Calculated properties

With PET-OMAD-S (machine-learned potential), we obtain for orthorhombic Cs1 Pd1 Rb1 Se2 (Imm2, no. 44) a ΔHf of -0.89 eV per atom.